First-principles data

tetragonal Lu3RhNi2 in P4/mmm, #123 was studied in vdW-DF2, where its stiffness matrix element C33 equals 144.1 GPa, its stiffness matrix element C44 equals 35.58 GPa, its VRH Poisson's ratio equals 0.331, its polycrystalline longitudinal sound velocity equals 3.622 km/s, its isotropic aggregate VS equals 1.821 km/s and its θD from the mean sound velocity equals 225.4 K.
tetragonal Mg3SnS4 in P4/mmm, #123 was studied in GGA-PBEsol, where its stiffness matrix element C33 equals 151.6 GPa, its stiffness matrix element C44 equals 34.51 GPa, its VRH Poisson's ratio equals 0.249, its polycrystalline longitudinal sound velocity equals 6.090 km/s, its isotropic aggregate VS equals 3.523 km/s and its θD from the mean sound velocity equals 434.3 K.